Calculated properties

Calculations on YPdP (P21/m) with r2SCAN yield a formation energy from the elements of -1.4 eV atom⁻¹.
Calculations on Tl3MoBr2Cl6 (P-1) with r2SCAN+U+rVV10 yield a formation energy from the elements of -1.0 eV atom⁻¹.
With r2SCAN, we obtain for BiHfTaO6 (P-31c) a formation energy from the elements of -2.8 eV atom⁻¹.
With r2SCAN, we obtain for Fe3ZnSb12 (R-3) a formation energy from the elements of 0.1 eV atom⁻¹.
Calculations on AuSb (P63/mmc) with r2SCAN yield a formation energy from the elements of 0.0 eV atom⁻¹.
With r2SCAN, we obtain for LuIrGe (Pnma) a formation energy from the elements of -1.0 eV atom⁻¹.
With r2SCAN, we obtain for BaCu2Si2 (Cmcm) a formation energy from the elements of -0.3 eV atom⁻¹.
Calculations on BaTmCo4O7 (P1) with r2SCAN+U yield a formation energy from the elements of -2.1 eV atom⁻¹.
With r2SCAN, we obtain for tetragonal Rh2CoSb a formation energy from the elements of -0.2 eV atom⁻¹.
Calculations on CsNiRuCl6 (P312) with r2SCAN+U+rVV10 yield a formation energy from the elements of -1.2 eV atom⁻¹.
Calculations on ε-Fe5Al8 with r2SCAN yield a formation energy from the elements of -0.2 eV atom⁻¹.
With r2SCAN+U, we obtain for FeIF3 (P21/c) a formation energy from the elements of -1.9 eV atom⁻¹.
Calculations on NiPdZn2 (P4/mmm) with r2SCAN yield a formation energy from the elements of -0.4 eV atom⁻¹.
Calculations on Sr4CuAu3 (Pmm2) with r2SCAN yield a formation energy from the elements of -0.6 eV atom⁻¹.
Calculations on LuSeBr (Pmmn) with r2SCAN+rVV10 yield a formation energy from the elements of -2.1 eV atom⁻¹.
With r2SCAN, we obtain for Sc3CuAl3Si2 (P-62m) a formation energy from the elements of -0.7 eV atom⁻¹.
Calculations on NdPd2Ge2 (I4/mmm) with r2SCAN yield a formation energy from the elements of -0.9 eV atom⁻¹.
Calculations on CaRhF6 (C2/m) with r2SCAN yield a formation energy from the elements of -2.7 eV atom⁻¹.
Calculations on CaZrTi2O7 (P-1) with r2SCAN yield a formation energy from the elements of -3.5 eV atom⁻¹. Experimentally, CaZrTi2O7 (zirconolite, C2/c) has a formation enthalpy of -3713.8 kJ/mol (298.15 K, oxide melt solution calorimetry).
Calculations on Ti2RhN (R-3m) with r2SCAN yield a formation energy from the elements of -1.3 eV atom⁻¹.
Calculations on Au2SnF8 (P-1) with r2SCAN+rVV10 yield a formation energy from the elements of -1.8 eV atom⁻¹.
With r2SCAN, we obtain for Ti2Co2Rh2ZnAl (P-4m2) a formation energy from the elements of -0.7 eV atom⁻¹.
With r2SCAN, we obtain for SrY7 (Fm-3m) a formation energy from the elements of 0.2 eV atom⁻¹.
Calculations on BiFe2Si2O9 (P1) with r2SCAN+U+rVV10 yield a formation energy from the elements of -2.1 eV atom⁻¹.
Calculations on Sc2ZrRh3Ge3 (Amm2) with r2SCAN yield a formation energy from the elements of -1.0 eV atom⁻¹.
With r2SCAN, we obtain for M-fergusonite TbNbO4 a formation energy from the elements of -3.5 eV atom⁻¹.
With r2SCAN+rVV10, we obtain for TlLaTiS4 (P21/m) a formation energy from the elements of -1.6 eV atom⁻¹.
Calculations on BaIrIn (P21/c) with r2SCAN yield a formation energy from the elements of -0.4 eV atom⁻¹.
With r2SCAN, we obtain for TaCrNi (Amm2) a formation energy from the elements of -0.1 eV atom⁻¹.
With r2SCAN, we obtain for Sc3Zr3RuBi2 (P-62m) a formation energy from the elements of -0.5 eV atom⁻¹.
With r2SCAN, we obtain for Mg2RuSi2 (C2/m) a formation energy from the elements of -0.4 eV atom⁻¹.
Calculations on CrPt2Cu (Pmmm) with r2SCAN yield a formation energy from the elements of -0.3 eV atom⁻¹.